La3BiTe2 (P-3m1) by r2SCAN+rVV10 → La 5d partial density of states at the Fermi level per eV per La atom 0.75, La 4f partial density of states at the Fermi level per eV per La atom 0.17, Bi 6s partial density of states at the Fermi level per eV per Bi atom 0.003, Bi 6p partial density of states at the Fermi level per eV per Bi atom 0.083, Te 5s partial density of states at the Fermi level per eV per Te atom 0.004, Te 5p partial density of states at the Fermi level per eV per Te atom 0.062
tetragonal YLa3 (I4/mmm) by r2SCAN → reflectance at 450 nm 67 %, reflectance at 550 nm 69 %, reflectance at 633 nm 67 %, reflectance at 650 nm 67 %
monoclinic Zn2Pd3Sr2 (C2/m) by r2SCAN → atomic volume 21 Å3/atom
Li4MgPt2Zn (P-4m2) by r2SCAN → interband contribution to ε2 at 3 eV 7.5, interband contribution to ε2 at 5 eV 3.2
orthorhombic Al2Zn3Au8 (Cmmm) by r2SCAN → EFG Vzz (Al) 1.31 ×10²¹ V/m², ηQ(Al) 0.32, abs(CQ) for Al 4.63 MHz, maximum aluminum nuclear quadrupole resonance (NQR) frequency 1.36 MHz
tetragonal Au2AgSiTe4 (I-42m) by r2SCAN+rVV10 → number of electrons in occupied 4d states per Ag atom 9.9, DOS-weighted average of E − EF over occupied Ag 4d states -4.24 eV, number of electrons in occupied 5d states per Au atom 9.7, DOS-weighted average of E − EF over occupied Au 5d states -4.09 eV, number of electrons in occupied 3p states per Si atom 2.5, number of electrons in occupied 5s states per Te atom 1.8
orthorhombic BeP2O6 (C2221) by r2SCAN → average net Bader charge per Be atom 1.79 e, average net Bader charge per P atom 3.92 e, average net Bader charge per O atom -1.60 e
La3Ir3Zn2 (Cmcm) by r2SCAN → EFG Vzz (Zn) 1.99 ×10²¹ V/m², ηQ(Zn) 0.30, abs(CQ) for Zn 5.88 MHz, maximum zinc nuclear quadrupole resonance (NQR) frequency 1.74 MHz
Mn5Ge3B (P63/mcm) by r2SCAN → on-site magnetic moment m_Ge -0.17 Bohr magnetons, on-site magnetic moment m_B -0.28 Bohr magnetons
monoclinic NbCr3Ag2S8 (P2/m) by r2SCAN → largest sphere-integrated spin magnetic moment 2.70 Bohr magnetons
monoclinic V3P2O8 (P21/c) by r2SCAN+U → ΔHf -2.4 eV per atom
monoclinic CoTl2F6 (C2/m) by r2SCAN+U → average net Bader charge per Tl atom 1.17 e, average net Bader charge per Co atom 1.95 e, average net Bader charge per F atom -0.72 e
orthorhombic InPdTi (Cmcm) by r2SCAN → atomic volume 17 Å3/atom
La3Pd7P4 (C2/m) by r2SCAN → mean imaginary part of the interband dielectric function from 800 to 2500 nm 22
rhombohedral TlCdN3O6 (R3) by r2SCAN → m*_DOS (electrons) 4.6 m₀, effective density of states for electrons at T = 300 K 2.4e+20 per cm³, energy difference between the first and second conduction bands 0.00 eV, hole effective mass mp* 1.8 m₀, valence band DOS mass 7.9 m₀, effective density of states in the valence band at 300 K 5.5e+20 per cm³
tetragonal AuPd2BaP (P4/nmm) by r2SCAN → volume-normalized absorption cross section of a small nanosphere in water (400–700 nm) 18 μm²/μm³, volume-normalized absorption cross section of a small nanosphere in water (700–1350 nm) 6.9 μm²/μm³
orthorhombic AlZn2AcSi (Imm2) by r2SCAN → Re(ε) at 633 nm 4.1, imaginary dielectric function ε2(633 nm) 23
W2CrMn3 (R-3m) by r2SCAN → volume-normalized absorption cross section of a small nanosphere in water (400–700 nm) 8.5 μm²/μm³, volume-normalized absorption cross section of a small nanosphere in water (700–1350 nm) 3.5 μm²/μm³
orthorhombic CuLaO3 (Ama2) by r2SCAN → conduction-band effective mass 2.90 m₀
orthorhombic CuY2RbS4 (Cmcm) by r2SCAN → effective electron mass in the a direction 0.33 m₀, effective electron mass in the b direction 1.0 m₀, electron effective mass along c 2.3 m₀
trigonal IrNaRb2Cl6 (P-3m1) by r2SCAN+rVV10 → K0 14 GPa
triclinic C20H13Cl2N3 (P-1) by r2SCAN+rVV10 → conduction-band effective mass at 17° from [1−11] 3.2 m₀, conduction-band effective mass at 30° from [110] 6.5 m₀, conduction-band effective mass at 9° from [1−1−1] 20 m₀
monoclinic C4HClN2S2 (P21/c) by HSE06 → calculated lowest direct bandgap 2.34 eV, bandgap calculated with spin–orbit coupling (SOC) 2.34 eV
monoclinic SnLa3O (C2/m) by r2SCAN+rVV10 → ΔHf -1.6 eV per atom